Simulation summary

When an isolated Ga adatom on H-passivated Si(111) with one H per top-layer Si atom is calculated with r2SCAN+rVV10 (remark: this method missed its lab check on barriers; may depend on the cell and k-mesh), the lowest hopping diffusion barrier is 0.079 eV. When an individual tungsten adatom on a two-monolayer pseudomorphic zinc film on Cu(111) is calculated with PBEsol (remark: not checked against measurements; the adatom is metastable, as it's lower once it enters or rearranges the surface; functionals disagree on its spin; the added element's arrangement is assumed), the lowest hopping diffusion barrier is 0.959 eV. When a single Zr adatom on Ru(10-10) is calculated with RPBE (remark: the same calculation in r2SCAN+rVV10 missed its lab check on barriers; the program warned about an electronic state; the slab's magnetism may be an artefact), the lowest hopping diffusion barrier is 0.059 eV and the ΔE_hop, second easiest direction is 1.073 eV.